Relaxed structures from a DFT study of these cases:
- MoO2Cl2 adsorbed on a full inhibitor layer of aniline (bound by aniline → C6H6N* + ½ H2; 3.0 per nm²) on bare Rh(111)
- the reaction MoO2Cl2 → MoO2Cl* + Cl* at a full inhibitor layer of aniline (bound by aniline → C6H6N* + ½ H2; 3.0 per nm²) on bare Rh(111)
- the reaction [C6H6N]* + MoO2Cl2 → Cl* + [C6H6N]MoO2Cl at a full inhibitor layer of aniline (bound by aniline → C6H6N* + ½ H2; 3.0 per nm²) on bare Rh(111)
- the reaction MoO2Cl2 → MoOCl2* + O* at a full inhibitor layer of aniline (bound by aniline → C6H6N* + ½ H2; 3.0 per nm²) on bare Rh(111)
- MoO2Cl2 adsorbed on a full inhibitor layer of aniline (bound by aniline → C6H6N* + ½ H2; 3.0 per nm²), less one molecule per cell, on bare Rh(111)
- the reaction MoO2Cl2 → MoO2Cl* + Cl* at a full inhibitor layer of aniline (bound by aniline → C6H6N* + ½ H2; 3.0 per nm²), less one molecule per cell, on bare Rh(111)

They can include metastable forms and reference structures, such as a clean host or a free molecule. Learned potentials proposed many of the starting structures, and made any amorphous part.

A slab (C12Cl2H12MoN2O2Rh64, net moment 7.5 μB), relaxed in r2SCAN+rVV10 with the first 32 atoms held:
95
Lattice="10.7142 0 0 -5.3571 9.2788 0 0 0 22.5" pbc="T T F"
Rh 0 1.546 6
Rh 2.679 1.546 6
Rh 5.357 1.546 6
Rh 8.036 1.546 6
Rh -1.339 3.866 6
Rh 1.339 3.866 6
Rh 4.018 3.866 6
Rh 6.696 3.866 6
Rh -2.679 6.186 6
Rh 0 6.186 6
Rh 2.679 6.186 6
Rh 5.357 6.186 6
Rh -4.018 8.506 6
Rh -1.339 8.506 6
Rh 1.339 8.506 6
Rh 4.018 8.506 6
Rh 1.339 0.773 8.187
Rh 4.018 0.773 8.187
Rh 6.696 0.773 8.187
Rh 9.375 0.773 8.187
Rh 0 3.093 8.187
Rh 2.679 3.093 8.187
Rh 5.357 3.093 8.187
Rh 8.036 3.093 8.187
Rh -1.339 5.413 8.187
Rh 1.339 5.413 8.187
Rh 4.018 5.413 8.187
Rh 6.696 5.413 8.187
Rh -2.679 7.732 8.187
Rh 0 7.732 8.187
Rh 2.679 7.732 8.187
Rh 5.357 7.732 8.187
Rh 2.688 0.009 10.319
Rh 10.694 0.001 10.323
Rh 1.329 2.337 10.33
Rh 9.351 2.319 10.308
Rh 2.67 4.638 10.347
Rh -1.348 6.959 10.343
Rh 1.346 6.955 10.315
Rh 6.689 6.956 10.343
Rh 4.022 2.339 10.373
Rh 6.677 2.318 10.357
Rh -0.027 4.646 10.381
Rh 5.34 4.639 10.377
Rh 8.022 4.645 10.38
Rh 4.028 6.961 10.369
Rh 0.001 9.267 10.387
Rh 2.663 9.268 10.395
Rh -0.038 1.564 12.429
Rh 2.66 1.574 12.434
Rh 7.997 1.529 12.532
Rh -1.38 3.822 12.537
Rh 6.664 3.861 12.508
Rh -0.005 6.238 12.482
Rh 2.745 6.164 12.513
Rh -1.409 8.494 12.536
Rh -4.015 8.582 12.483
Rh 5.293 1.506 12.602
Rh 1.274 3.856 12.637
Rh -2.649 6.145 12.625
Rh 5.416 6.212 12.572
Rh 1.377 8.424 12.61
Rh 4.047 8.549 12.608
Rh 3.997 3.873 12.715
N 0.889 7.141 14.177
C 1.692 5.994 14.442
C -4.688 8.217 14.512
N 4.762 8.767 14.547
C -3.449 8.947 14.543
O 5.137 1.115 14.613
C 0.997 4.724 14.589
C 3.099 6.021 14.617
C 6.054 6.757 14.56
C -2.16 8.272 14.592
Mo 6.781 1.815 14.748
C 1.705 3.502 14.72
C 3.146 3.509 14.749
C 3.817 4.752 14.742
C -3.378 6.099 14.666
C -2.175 6.831 14.672
H 10.123 0.469 14.831
H 1.883 0.718 14.827
Cl -1.43 2.794 14.821
H -0.038 4.76 14.895
H 3.553 6.957 14.926
H -1.296 6.329 15.049
H 0.35 7.506 14.96
H 1.17 2.648 15.115
H 3.67 2.638 15.127
H 7.346 5.09 15.054
H -1.357 8.812 15.085
H 4.811 4.736 15.155
H 5.296 6.369 15.22
O 6.446 3.381 15.326
Cl 7.511 0.322 16.359

A slab (C12Cl2H12MoN2O2Rh64, net moment 7.4 μB), relaxed in r2SCAN+rVV10 with the first 32 atoms held:
95
Lattice="10.7142 0 0 -5.3571 9.2788 0 0 0 22.5" pbc="T T F"
Rh 0 1.546 6
Rh 2.679 1.546 6
Rh 5.357 1.546 6
Rh 8.036 1.546 6
Rh -1.339 3.866 6
Rh 1.339 3.866 6
Rh 4.018 3.866 6
Rh 6.696 3.866 6
Rh -2.679 6.186 6
Rh 0 6.186 6
Rh 2.679 6.186 6
Rh 5.357 6.186 6
Rh -4.018 8.506 6
Rh -1.339 8.506 6
Rh 1.339 8.506 6
Rh 4.018 8.506 6
Rh 1.339 0.773 8.187
Rh 4.018 0.773 8.187
Rh 6.696 0.773 8.187
Rh 9.375 0.773 8.187
Rh 0 3.093 8.187
Rh 2.679 3.093 8.187
Rh 5.357 3.093 8.187
Rh 8.036 3.093 8.187
Rh -1.339 5.413 8.187
Rh 1.339 5.413 8.187
Rh 4.018 5.413 8.187
Rh 6.696 5.413 8.187
Rh -2.679 7.732 8.187
Rh 0 7.732 8.187
Rh 2.679 7.732 8.187
Rh 5.357 7.732 8.187
Rh 10.703 -0.001 10.307
Rh 1.344 2.322 10.314
Rh 4.028 2.335 10.345
Rh 9.357 2.33 10.308
Rh 8.028 4.65 10.336
Rh 0.007 9.273 10.326
Rh 6.683 2.336 10.367
Rh 2.665 4.639 10.358
Rh 5.331 4.635 10.363
Rh 0 4.65 10.352
Rh -1.344 6.947 10.424
Rh 1.348 6.947 10.37
Rh -4.017 6.956 10.351
Rh 4.013 6.954 10.375
Rh -2.686 9.264 10.372
Rh 2.691 9.271 10.36
Rh -0.054 1.593 12.402
Rh 2.665 1.563 12.432
Rh 5.381 1.557 12.511
Rh -1.375 3.858 12.458
Rh 6.69 3.858 12.487
Rh 5.377 6.214 12.483
Rh -1.339 8.516 12.503
Rh 1.392 8.52 12.474
Rh 1.272 3.815 12.592
Rh 0.023 6.239 12.609
Rh 2.713 6.179 12.558
Rh 4.032 8.545 12.588
Rh -4.012 8.582 12.601
Rh 8.018 1.572 12.677
Rh 4.01 3.864 12.708
Rh -2.618 6.153 12.7
N 5.32 8.844 14.214
Cl 4.847 0.312 14.486
C 6.944 5.588 14.532
C 5.858 6.537 14.476
C 1.765 3.015 14.604
C 0.87 4.115 14.64
C -4.471 7.934 14.639
H -0.04 0.456 14.72
C 3.188 3.229 14.685
C 3.682 4.549 14.749
H 6.704 4.53 14.666
C 1.364 5.474 14.654
C 2.793 5.708 14.658
N 0.441 6.458 14.667
H 0.895 7.362 14.827
H 1.37 2.043 14.875
H -0.157 3.941 14.939
C -2.483 6.028 14.93
Mo 8.038 1.351 15.03
H 4.955 6.337 15.029
H 3.808 2.428 15.064
H 3.1 6.655 15.1
H 4.642 4.649 15.234
H -1.725 5.293 15.157
O 2.444 8.978 15.416
O 9.627 1.808 15.514
C -3.336 8.251 15.459
C -2.363 7.307 15.575
H -3.227 9.244 15.88
H -1.45 7.514 16.117
Cl 6.599 2.654 16.272
